DFT results

We ran DFT (PBEsol) on RuGaCl6 in R-3 (+3% biaxial strain in the (0001) plane, other dimensions held) and found that its DOS near EF (about ±0.2 eV) is 0.541 states/eV per atom, its spin polarization around the Fermi energy is -66.48 %, its largest local spin magnetic moment μ_spin is 0.645 Bohr magnetons, its strain-induced change in total energy is 8.500 meV per atom and its mean in-plane stress σ∥ (positive = tensile) is 2.047 GPa.

When Y2Mn3FeSi4 in P-4m2 (sheared by +3% between the [001] and [110] axes) is calculated with r2SCAN meta-GGA, the DOS near EF (about ±0.2 eV) is 0.526 states/eV per atom, the spin polarization around the Fermi energy is -29.78 % and the largest local spin magnetic moment μ_spin is 2.466 Bohr magnetons.

We ran DFT (PBEsol) on CoNiGeSi in Pm (+1% (001) biaxial strain) and found that its DOS near EF (about ±0.2 eV) is 0.351 states/eV per atom, its strain-induced change in total energy is 2.217 meV per atom and its mean in-plane stress σ∥ (positive = tensile) is 2.886 GPa.

When ScCoF6 in R-3 (constrained to the TlCoF6 lattice) is calculated with DFT-LDA (remark: doubtful: the average over energy may be far from the value at the Fermi level itself, and can even change the other way), the DOS near EF (about ±0.2 eV) is 0.921 states/eV per atom.

When BaCo2Si in P63/mmc is calculated with HSE06 hybrid DFT, the DOS near EF (about ±0.2 eV) is 0.281 states/eV per atom, the spin polarization around the Fermi energy is -10.15 % and the largest local spin magnetic moment μ_spin is 1.996 Bohr magnetons.

We ran SCAN on PtPd3P in C2/m (+2% biaxial strain in the (001) plane, other dimensions held) and found that its DOS near EF (about ±0.2 eV) is 0.435 states/eV per atom.

When Ir3Zn4 in R-3m is calculated with OFR2, the DOS near EF (about ±0.2 eV) is 0.647 states/eV per atom.

When hcp iron in P63/mmc (uniaxial strain ε = +1% along [1-100]) is calculated with optB88-vdW, the DOS near EF (about ±0.2 eV) is 1.284 states/eV per atom, the average electron speed at the Fermi level is 3.493 10⁵ m/s, the strain-induced change in total energy is 1.467 meV per atom and the σ_uniaxial (tensile > 0) is 4.521 GPa.

We ran DFT (PBEsol) on Mo2Co3Si4 in Imm2 (+3.6% (001) biaxial strain, out-of-plane dimension fixed) and found that its DOS near EF (about ±0.2 eV) is 0.782 states/eV per atom, its strain-induced change in total energy is 46.45 meV per atom and its mean in-plane stress σ∥ (positive = tensile) is 14.24 GPa.

When Au2GaGe2 in Cmc21 is calculated with r2SCAN meta-GGA, the DOS near EF (about ±0.2 eV) is 0.253 states/eV per atom, the VRH shear modulus G is 23.63 GPa, the isotropic Young's modulus in the Voigt–Reuss–Hill (VRH) scheme is 64.77 GPa, the ν_VRH is 0.370, the longitudinal sound speed in the polycrystalline material is 3.432 km/s and the transverse elastic wave velocity in the polycrystal is 1.558 km/s.

When AgCu2In5 in Cm (-2.4% (001) biaxial strain, out-of-plane dimension fixed) is calculated with DFT (PBEsol) (remark: doubtful: the k-mesh, or the interpolation on it, may be too coarse), the DOS near EF (about ±0.2 eV) is 0.307 states/eV per atom.

When LaPtGa3 in I4mm (on the lattice of LaNiGa3) is calculated with DFT (PBEsol), the DOS near EF (about ±0.2 eV) is 0.449 states/eV per atom.

When CdAsI in P21/m (-3% (001) biaxial strain) is calculated with rev-vdW-DF2, the DOS near EF (about ±0.2 eV) is 0.173 states/eV per atom.

We ran DFT (PBEsol) on Pd6Cu2Zn in Fmmm and found that its DOS near EF (about ±0.2 eV) is 0.813 states/eV per atom, its VRH shear modulus G is 59.69 GPa, its isotropic Young's modulus in the Voigt–Reuss–Hill (VRH) scheme is 161.9 GPa, its ν_VRH is 0.356, its longitudinal sound speed in the polycrystalline material is 4.883 km/s and its transverse elastic wave velocity in the polycrystal is 2.306 km/s.

When CoNi5 in Amm2 is calculated with r2SCAN meta-GGA, the DOS near EF (about ±0.2 eV) is 1.304 states/eV per atom, the spin polarization around the Fermi energy is -78.27 % and the largest local spin magnetic moment μ_spin is 2.052 Bohr magnetons.

We ran HSE06 hybrid DFT on Rh3Sn4 in R-3m and found that its DOS near EF (about ±0.2 eV) is 0.599 states/eV per atom.

When MnRhCu6 in Fmmm is calculated with DFT (PBEsol), the DOS near EF (about ±0.2 eV) is 0.473 states/eV per atom, the spin polarization around the Fermi energy is -29.25 % and the largest local spin magnetic moment μ_spin is 3.599 Bohr magnetons.

We ran BEEF-vdW on TiPtAg2 in P21/m and found that its DOS near EF (about ±0.2 eV) is 0.546 states/eV per atom.

We ran DFT-LDA on CaAg2GeS4 in I-42m (uniaxial strain ε = -1% along [001]) and found that its DOS near EF (about ±0.2 eV) is 0.013 states/eV per atom.

We ran r2SCAN meta-GGA on omega-titanium (uniaxial strain ε = +0.5% along [0001]) (remark: doubtful: the average over energy may be far from the value at the Fermi level itself, and can even change the other way) and found that its DOS near EF (about ±0.2 eV) is 0.846 states/eV per atom.

We ran DFT-LDA on Ni2AuAl in P4/mmm and found that its DOS near EF (about ±0.2 eV) is 0.500 states/eV per atom and its average electron speed at the Fermi level is 4.988 10⁵ m/s.

When IrRu5 in Cmmm (-3% (001) biaxial strain) is calculated with r2SCAN meta-GGA, the DOS near EF (about ±0.2 eV) is 0.931 states/eV per atom, the strain-induced change in total energy is 48.57 meV per atom and the mean in-plane stress σ∥ (positive = tensile) is -19.30 GPa.

We ran TM on CrSn in P212121 and found that its DOS near EF (about ±0.2 eV) is 0.636 states/eV per atom and its largest local spin magnetic moment μ_spin is 3.257 Bohr magnetons.

When Au4NiGa in Cmmm is calculated with r2SCAN meta-GGA, the DOS near EF (about ±0.2 eV) is 0.379 states/eV per atom, the VRH shear modulus G is 24.77 GPa, the isotropic Young's modulus in the Voigt–Reuss–Hill (VRH) scheme is 70.50 GPa, the ν_VRH is 0.423, the longitudinal sound speed in the polycrystalline material is 3.405 km/s and the transverse elastic wave velocity in the polycrystal is 1.245 km/s.

We ran DFT-LDA on neptunium monosulfide in Fm-3m (+1.6% (001) biaxial strain) and found that its DOS near EF (about ±0.2 eV) is 3.362 states/eV per atom, its average electron speed at the Fermi level is 1.017 10⁵ m/s, its spin polarization around the Fermi energy is 79.55 % and its largest local spin magnetic moment μ_spin is 3.371 Bohr magnetons. In the lab, unstrained NpS (Fm-3m) shows an ordered moment of 0.9 μB (for Np, 4.2 K).

We ran vdW-DF3-opt1 on Sc4PdPt2Ga in R-3m (uniaxial strain ε = +1.5% along [0001]) and found that its DOS near EF (about ±0.2 eV) is 0.606 states/eV per atom.

We ran HSE06 hybrid DFT on molybdenum in Pm-3n and found that its DOS near EF (about ±0.2 eV) is 0.402 states/eV per atom.

When Pd2Sn3 in P63/mmc is calculated with rev-vdW-DF2, the DOS near EF (about ±0.2 eV) is 0.380 states/eV per atom.

When Sc3TiO in Pm-3m (on the lattice of Sc3SnO) is calculated with MGGAC, the DOS near EF (about ±0.2 eV) is 0.784 states/eV per atom and the spin polarization around the Fermi energy is -39.20 %.

When ZrZn2 in Fd-3m (constrained to the ZrCo2 lattice) is calculated with WC, the DOS near EF (about ±0.2 eV) is 1.022 states/eV per atom.

We ran PBEsol+D3(BJ) on Sr2Zn3Al5 in P-4m2 (+3% (110) biaxial strain) and found that its DOS near EF (about ±0.2 eV) is 0.385 states/eV per atom.

When FeHgO in C2/m (opposite spins on successive (010) layers) is calculated with vdW-DF-C09 (remark: doubtful: the cells may differ in a second way, such as a distortion that only some of them made, so their differences needn't come from the stated change), the DOS near EF (about ±0.2 eV) is 0.895 states/eV per atom.